Relaxed structures from a DFT study of the reaction SiH2Cl2(g) → SiH2Cl* + Cl* (dissociative adsorption; SiH2Cl goes to the N atom and Cl to the Al atom) at two bonded surface atoms (bare Al and bare N) on clean AlN(10-10)

They can include metastable forms, forms that only their symmetry keeps from distorting, and reference structures, such as a clean host or a free molecule. Many lattices were held, and may come from another functional. Learned potentials proposed many of the starting structures, and made any amorphous part.

A slab (48 Al, 2 Cl, 18 H, 48 N and 1 Si atoms), relaxed in r2SCAN+rVV10 with the first 48 atoms held:
117
Lattice="12.4152 0 0 0 9.9456 0 0 0 25" pbc="T T F"
H 0 4.48 6
H 3.104 4.48 6
H 6.208 4.48 6
H 9.311 4.48 6
H 0 9.453 6
H 3.104 9.453 6
H 6.208 9.453 6
H 9.311 9.453 6
H 0 2.213 6.542
H 3.104 2.213 6.542
H 6.208 2.213 6.542
H 9.311 2.213 6.542
H 0 7.186 6.542
H 3.104 7.186 6.542
H 6.208 7.186 6.542
H 9.311 7.186 6.542
Al 0 0 7.501
Al 3.104 0 7.501
Al 6.208 0 7.501
Al 9.311 0 7.501
N 0 1.898 7.501
N 3.104 1.898 7.501
N 6.208 1.898 7.501
N 9.311 1.898 7.501
Al 0 4.973 7.501
Al 3.104 4.973 7.501
Al 6.208 4.973 7.501
Al 9.311 4.973 7.501
N 0 6.871 7.501
N 3.104 6.871 7.501
N 6.208 6.871 7.501
N 9.311 6.871 7.501
Al 1.552 2.486 8.397
Al 4.656 2.486 8.397
Al 7.76 2.486 8.397
Al 10.863 2.486 8.397
N 1.552 4.385 8.397
N 4.656 4.385 8.397
N 7.76 4.385 8.397
N 10.863 4.385 8.397
Al 1.552 7.459 8.397
Al 4.656 7.459 8.397
Al 7.76 7.459 8.397
Al 10.863 7.459 8.397
N 1.552 9.357 8.397
N 4.656 9.357 8.397
N 7.76 9.357 8.397
N 10.863 9.357 8.397
N 1.557 1.879 10.18
N 4.657 1.87 10.168
N 7.752 1.88 10.183
N 10.864 1.875 10.179
Al 1.553 4.934 10.192
Al 4.657 4.945 10.18
Al 7.759 4.933 10.194
Al 10.865 4.934 10.198
N 1.557 6.843 10.177
N 4.656 6.847 10.175
N 7.751 6.842 10.18
N 10.862 6.844 10.178
Al 1.55 9.914 10.193
Al 4.656 9.911 10.192
Al 7.76 9.913 10.194
Al 10.863 9.908 10.196
Al 0.005 2.477 11.049
Al 9.308 2.478 11.048
Al 9.307 7.449 11.046
Al 0.001 7.45 11.044
Al 3.111 7.467 11.046
Al 3.122 2.457 11.063
Al 6.188 2.459 11.07
N 0.007 4.363 11.091
N 3.124 4.352 11.084
N 6.187 4.353 11.088
N 9.31 4.364 11.084
Al 6.199 7.465 11.055
N -0.001 9.335 11.081
N 3.1 9.347 11.074
N 6.21 9.346 11.077
N 9.311 9.334 11.08
N 0.006 1.849 12.882
N 9.311 1.843 12.879
N 3.127 1.876 12.877
N 6.178 1.872 12.893
Al 3.053 4.927 12.877
Al 6.262 4.926 12.887
N 0.001 6.815 12.879
N 3.103 6.808 12.857
N 6.199 6.808 12.877
N 9.307 6.815 12.882
Al 3.112 9.904 12.943
Al 6.197 9.9 12.949
Al 0.003 4.916 12.963
Al 9.316 4.914 12.956
Al 0.001 9.893 12.952
Al 9.311 9.889 12.951
Al 1.567 2.569 13.534
Al 7.749 2.564 13.527
Al 10.863 2.58 13.524
Al 1.558 7.566 13.503
Al 7.75 7.561 13.52
Al 10.862 7.559 13.521
Al 4.646 7.54 13.614
N 1.568 4.33 13.728
N 7.757 4.319 13.701
N 10.866 4.331 13.726
N 1.557 9.314 13.705
N 4.653 9.3 13.678
N 7.754 9.312 13.706
N 10.864 9.309 13.716
Al 4.648 2.423 13.81
N 4.663 4.376 13.829
H 4.532 6.608 15.183
Si 4.585 5.061 15.404
Cl 4.549 2.016 15.917
H 3.364 4.833 16.181
Cl 6.239 5.039 16.59

A slab (48 Al, 2 Cl, 18 H, 48 N and 1 Si atoms), relaxed in r2SCAN+rVV10 with the first 48 atoms held:
117
Lattice="12.4152 0 0 0 9.9456 0 0 0 25" pbc="T T F"
H 0 4.48 6
H 3.104 4.48 6
H 6.208 4.48 6
H 9.311 4.48 6
H 0 9.453 6
H 3.104 9.453 6
H 6.208 9.453 6
H 9.311 9.453 6
H 0 2.213 6.542
H 3.104 2.213 6.542
H 6.208 2.213 6.542
H 9.311 2.213 6.542
H 0 7.186 6.542
H 3.104 7.186 6.542
H 6.208 7.186 6.542
H 9.311 7.186 6.542
Al 0 0 7.501
Al 3.104 0 7.501
Al 6.208 0 7.501
Al 9.311 0 7.501
N 0 1.898 7.501
N 3.104 1.898 7.501
N 6.208 1.898 7.501
N 9.311 1.898 7.501
Al 0 4.973 7.501
Al 3.104 4.973 7.501
Al 6.208 4.973 7.501
Al 9.311 4.973 7.501
N 0 6.871 7.501
N 3.104 6.871 7.501
N 6.208 6.871 7.501
N 9.311 6.871 7.501
Al 1.552 2.486 8.397
Al 4.656 2.486 8.397
Al 7.76 2.486 8.397
Al 10.863 2.486 8.397
N 1.552 4.385 8.397
N 4.656 4.385 8.397
N 7.76 4.385 8.397
N 10.863 4.385 8.397
Al 1.552 7.459 8.397
Al 4.656 7.459 8.397
Al 7.76 7.459 8.397
Al 10.863 7.459 8.397
N 1.552 9.357 8.397
N 4.656 9.357 8.397
N 7.76 9.357 8.397
N 10.863 9.357 8.397
N 1.555 1.879 10.177
N 4.656 1.871 10.167
N 7.756 1.879 10.177
N 10.863 1.875 10.179
Al 1.556 4.935 10.199
Al 4.656 4.945 10.186
Al 7.756 4.935 10.199
Al 10.863 4.934 10.201
N 1.559 6.842 10.181
N 4.656 6.844 10.172
N 7.752 6.842 10.181
N 10.863 6.843 10.18
Al 1.548 9.911 10.189
Al 4.656 9.908 10.19
Al 7.763 9.911 10.189
Al 10.863 9.907 10.195
Al 0.003 2.477 11.046
Al 9.309 2.477 11.046
Al 0.005 7.449 11.046
Al 9.307 7.449 11.047
Al 3.117 2.467 11.053
Al 6.194 2.467 11.052
N 0.006 4.363 11.095
N 3.126 4.36 11.104
N 6.186 4.359 11.104
N 9.306 4.363 11.094
Al 3.116 7.457 11.057
Al 6.195 7.457 11.057
N 3.096 9.338 11.06
N 6.215 9.338 11.06
N 9.313 9.335 11.08
N 12.414 9.335 11.081
N 0 1.847 12.878
N 9.311 1.847 12.878
N 3.105 1.867 12.855
N 6.206 1.866 12.856
Al 3.07 4.931 12.921
Al 6.242 4.931 12.92
N 0.006 6.816 12.885
N 3.126 6.815 12.879
N 6.186 6.815 12.878
N 9.305 6.816 12.884
Al 3.1 9.9 12.915
Al 6.212 9.899 12.915
Al 9.311 9.889 12.95
Al 0.003 4.918 12.969
Al 9.309 4.918 12.968
Al 0 9.889 12.95
Al 1.558 2.573 13.521
Al 7.753 2.573 13.521
Al 10.863 2.584 13.521
Al 1.569 7.561 13.515
Al 7.743 7.56 13.515
Al 10.863 7.558 13.52
N 4.656 9.358 13.64
Al 4.655 2.355 13.73
N 1.565 4.329 13.74
N 7.747 4.329 13.74
N 10.863 4.334 13.732
Al 4.656 7.587 13.658
N 1.557 9.312 13.702
N 7.754 9.312 13.701
N 10.863 9.309 13.718
N 4.656 4.31 13.86
Si 4.658 4.576 15.571
Cl 4.66 6.848 15.811
Cl 4.654 1.953 15.868
H 3.389 4.449 16.29
H 5.927 4.446 16.29

A slab (48 Al, 2 Cl, 18 H, 48 N and 1 Si atoms), relaxed in r2SCAN+rVV10 with the first 48 atoms held:
117
Lattice="12.4152 0 0 0 9.9456 0 0 0 25" pbc="T T F"
H 0 4.48 6
H 3.104 4.48 6
H 6.208 4.48 6
H 9.311 4.48 6
H 0 9.453 6
H 3.104 9.453 6
H 6.208 9.453 6
H 9.311 9.453 6
H 0 2.213 6.542
H 3.104 2.213 6.542
H 6.208 2.213 6.542
H 9.311 2.213 6.542
H 0 7.186 6.542
H 3.104 7.186 6.542
H 6.208 7.186 6.542
H 9.311 7.186 6.542
Al 0 0 7.501
Al 3.104 0 7.501
Al 6.208 0 7.501
Al 9.311 0 7.501
N 0 1.898 7.501
N 3.104 1.898 7.501
N 6.208 1.898 7.501
N 9.311 1.898 7.501
Al 0 4.973 7.501
Al 3.104 4.973 7.501
Al 6.208 4.973 7.501
Al 9.311 4.973 7.501
N 0 6.871 7.501
N 3.104 6.871 7.501
N 6.208 6.871 7.501
N 9.311 6.871 7.501
Al 1.552 2.486 8.397
Al 4.656 2.486 8.397
Al 7.76 2.486 8.397
Al 10.863 2.486 8.397
N 1.552 4.385 8.397
N 4.656 4.385 8.397
N 7.76 4.385 8.397
N 10.863 4.385 8.397
Al 1.552 7.459 8.397
Al 4.656 7.459 8.397
Al 7.76 7.459 8.397
Al 10.863 7.459 8.397
N 1.552 9.357 8.397
N 4.656 9.357 8.397
N 7.76 9.357 8.397
N 10.863 9.357 8.397
N 1.555 1.866 10.178
N 4.656 1.868 10.164
N 7.757 1.866 10.178
N 10.863 1.875 10.179
Al 1.54 4.947 10.176
Al 4.656 4.944 10.179
Al 7.771 4.948 10.176
Al 10.863 4.938 10.196
N 10.863 6.848 10.182
N 1.565 6.859 10.185
N 4.656 6.85 10.18
N 7.746 6.859 10.185
Al 1.557 9.905 10.202
Al 4.656 9.915 10.189
Al 7.755 9.905 10.202
Al 10.863 9.908 10.199
Al 0.005 2.48 11.045
Al 3.115 2.466 11.047
Al 6.197 2.466 11.047
Al 9.307 2.48 11.044
N 3.093 4.346 11.027
N 6.219 4.346 11.027
N 0.001 4.37 11.085
N 9.31 4.37 11.085
Al 0.006 7.451 11.052
Al 3.129 7.459 11.088
Al 6.182 7.459 11.088
Al 9.306 7.451 11.052
N 0.003 9.335 11.09
N 9.309 9.334 11.091
N 3.125 9.352 11.117
N 6.187 9.351 11.118
Al 2.993 4.889 12.823
Al 6.319 4.888 12.824
N -0.001 1.842 12.875
N 9.313 1.842 12.875
N 3.146 1.923 12.884
N 6.166 1.923 12.884
N 0.009 6.833 12.894
N 3.079 6.792 12.87
N 6.233 6.792 12.87
N 9.303 6.832 12.895
Al 3.111 9.943 12.949
Al 6.201 9.943 12.949
Al 9.319 4.927 12.962
Al 12.408 4.927 12.961
Al 0.002 9.893 12.959
Al 9.31 9.893 12.959
Al 1.554 2.569 13.524
Al 7.758 2.568 13.524
Al 10.864 2.587 13.517
Al 1.576 7.578 13.531
Al 7.736 7.579 13.531
Al 10.863 7.566 13.528
N 4.656 4.587 13.613
Al 4.656 2.72 13.721
N 1.534 4.318 13.721
N 7.778 4.316 13.722
N 10.864 4.337 13.725
N 1.573 9.337 13.725
N 7.739 9.338 13.725
N 10.863 9.316 13.731
Al 4.656 6.557 13.823
N 4.656 9.457 13.861
Si 4.655 9.56 15.522
Cl 4.657 2.104 15.852
Cl 4.656 6.995 15.953
H 3.4 9.539 16.283
H 5.91 9.537 16.283
